First-principles data

Task: estimate the ωB97M-V//ωB97X-D3(BJ) result for the gas-phase dissociation Sc(NMe2)2(OH)⁺ → Sc(NMe2)(OH)⁺ + NMe2 (remark: not checked against measurements).
Answer: dissociation energy (T = 0 K) 2.10 eV

Q: What does r²SCAN+rVV10 on rev-vdW-DF2 geometries give for an ordered monolayer of the carboxylic acid C13H10O2 (R-COOH → RCOO* + ½ H2, R = biphenyl-4-yl) on pristine (0001) facet of Co (3.81 molecules per nm², 2 per cell) (remark: not checked against measurements)?
A: The monolayer formation energy per molecule from the uncoated substrate and the vapor (negative values favorable) is -1.76 eV and the substrate workfunction (WF) before SAM deposition is 5.12 eV.

Q: What does PBEsol give for the Ruddlesden-Popper phase Sr$_5$Ti$_4$O$_{13}$ with 2 Sn substituted for Ti in a cell of 2 formula units (lowest arrangement found, stress-free, space group Cc, the ideal Ruddlesden-Popper cell's axes a ≤ b) (remark: not checked against measurements; functionals disagree on whether it's polar; includes local shifts around the defects)?
A: The average polar shift of Ti in the a direction is 0.022 Å, the average Ti polar off-centering along b is 0.022 Å and the c component of the average Ti polar displacement is 0.008 Å.

Task: estimate the HSE06-D3(BJ)//r²SCAN+rVV10 result for the etch step COF2(g) → COF (on 1 As) + F (on 1 In) (COF2 breaking its C-F bond) on bare In0.5Ga0.5As(110) (1.46 nm² cell) (remark: its k-points omit Γ, so the gap may be too wide; the alloy is an ordered stand-in; the saddle covers only a later part of the step).
Answer: calculated energy gap E$_g$ of the thin slab with its surface states at the transition state 1.99 eV

Q: What does r2SCAN give for the La-P pair (La$_\text{Zr}$–P$_\text{Si}$) in zircon-type ZrSiO$_4$ (charge -2, atom: O with 1 P at 1.57 Å, 1 Zr at 2.25 Å and 1 La at 2.35 Å, 1.5 Å from the defect)?
A: The ground-state Bader charge of O is -1.47 e and the Δq$_{Bader}$(O) relative to the pristine bulk is 0.01 e.

Q: What does DD-RSH-CAM give for a Fe interstitial (Fe$_\text{i}$) in cubic dysprosium(III) oxide (remark: a lower state may be missing; less sure for a partly filled d or f shell; the host's gap may be too wide; this method missed its lab check)?
A: The triple donor level (3+/2+) above E$_v$ is 2.90 eV, the triple donor level (3+/2+) below E$_c$ is 3.83 eV, the double donor level (2+/+) above E$_v$ is 4.85 eV, the double donor level (2+/+) below E$_c$ is 1.87 eV, the donor level (+/0) above E$_v$ is 6.00 eV and the donor level (+/0) below E$_c$ is 0.72 eV.

Q: What does rev-vdW-DF2 give for an Au monomer on bare MgO(100) (remark: the same calculation in r2SCAN+rVV10 missed its lab check on metal adatoms)?
A: The adatom adsorption energy, E$_{ads}$ = E(slab+atom) − E(slab) − E(atom) is -1.077 eV.

Q: What does r²SCAN-D4//ωB97X-D3(BJ) give for the gas-phase ligand exchange GaF3 + Ga(CH3)3 → Ga(CH3)F2 + Ga(CH3)2F (remark: not checked against measurements)?
A: The enthalpy change from reactants to products at 298 K is -74.6 kJ mol⁻¹.

Q: What does r²SCAN+rVV10 give for a single Os adatom on W(100) (remark: the slab's magnetism may be an artefact)?
A: The shortest distance to an W atom at the most stable adsorption site is 2.51 Å, the height h at the preferred adsorption site, above the top atom of the clean surface is 1.25 Å, the net atomic charge from Bader analysis at the most stable site is -1.07 e and the absolute Hirshfeld spin moment of the adatom at its most stable site is 0.09 μB.

Task: estimate the PBEsol on r²SCAN geometries result for Os diffusion via vacancies in Al$_3$Ru$_2$ [I4/mmm, No. 139] (on Ru's site, paired with a vacancy of Ru) (remark: not checked against measurements).
Answer: impurity–vacancy binding energy (positive if attractive) 0.02 eV

Task: estimate the r2SCAN result for the P-P pair (P$_\text{In}$–P$_\text{In}$) in zinc-blende indium(III) phosphide (in its lowest form at each charge).
Answer: algebraically smallest eigenvalue of P$_{ij}$, the elastic dipole tensor, in the -2 charge state with E$_F$ at the valence-band edge (positive if the crystal expands) -11.0 eV, median eigenvalue of P$_{ij}$ for q = -2 and E$_F$ = E$_v$ (positive = lattice expansion) -6.7 eV and elastic dipole tensor, max. principal value (q = -2, E$_F$ at VBM, > 0 for expansion) 2.5 eV

Task: estimate the HSE06 result for the Si-Sr pair (Si$_\text{Zr}$–Sr$_\text{Zr}$) in monoclinic zirconium oxide [P2$_1$/c, No. 14] (in its lowest form at each charge) (remark: not checked against measurements).
Answer: ΔE^f (q = -2, E$_F$ = E$_v$, hydrostatic, ΔV/V$_0$ = -1.5%) 367 meV, ΔE^f (q = -2, E$_F$ = E$_v$, hydrostatic, ΔV/V$_0$ = +1.5%) -323 meV, ΔE$_{form}$ (-2% biaxial strain, (001) plane, q = -2, E$_F$ at VBM) 205 meV, ΔE$_{form}$ (+2% biaxial strain, (001) plane, q = -2, E$_F$ at VBM) -394 meV, formation energy relative to the unstrained crystal at -1% strain under [100] uniaxial stress, charge -2, Fermi energy at the valence band edge 133 meV and formation energy relative to the unstrained crystal at +1% strain under [100] uniaxial stress, charge -2, Fermi energy at the valence band edge -130 meV